Computed values

compound, functional, shortest distance across [Å], interface dipole [eV]
CoGe2(110) [Cmce]/CdS(100) [F-43m] interface, r²SCAN+rVV10, 2.25, -1.53
Co2FeAl(100) [Fm-3m]/AlInN2(100) [Pmc21] [wurtzite (11-20)] interface, r²SCAN+rVV10, 1.89, -0.40
ScAs(100) [Fm-3m]/BeSe(100) [F-43m] interface, r²SCAN+rVV10, 2.19, -0.99
TaB2(10-12) [P6/mmm]/Ba2ZrS4(001) [I4/mmm] interface, r²SCAN+rVV10, 2.44, 1.34